optB86b-vdW on r2SCAN geometries gives dissolved Sb in trigonal W2C (tungsten carbide) [P-31m, No. 162] (rich limits from the elemental reference phases or the onset of spontaneous vacancy formation, neglecting secondary compound phases) (remark: the same calculation in r2SCAN missed its lab check; this route is in doubt) an equilibrium activation energy for diffusion by the W vacancy mechanism, relative to its most stable site (W-rich limit) of 3.62 eV and an activation energy for W-vacancy-mediated diffusion at equilibrium under C-rich conditions, referenced to the most stable site of 3.54 eV.
PBEsol on r2SCAN geometries predicts that dissolved Be in hexagonal WC (tungsten carbide) [P-6m2, No. 187] (rich limits from the elemental reference phases or the onset of spontaneous vacancy formation, neglecting secondary compound phases) (remark: the same calculation in r2SCAN missed its lab check; may not be converged with the cell's size; this route is in doubt) has an equilibrium activation energy for diffusion by the W vacancy mechanism, relative to its most stable site (W-rich limit) of 13.24 eV and an activation energy for W-vacancy-mediated diffusion at equilibrium under C-rich conditions, referenced to the most stable site of 12.26 eV.
DFT-r2SCAN gives dissolved V in tetragonal WSi2 (tungsten silicide) [I4/mmm, No. 139] (rich limits from the elemental reference phases or the onset of spontaneous vacancy formation, neglecting secondary compound phases) (remark: this method missed its lab check; may not be converged with the cell's size; this route is in doubt) an equilibrium activation energy for diffusion by the W vacancy mechanism, relative to its most stable site (W-rich limit) of 10.28 eV and an activation energy for W-vacancy-mediated diffusion at equilibrium under Si-rich conditions, referenced to the most stable site of 9.35 eV.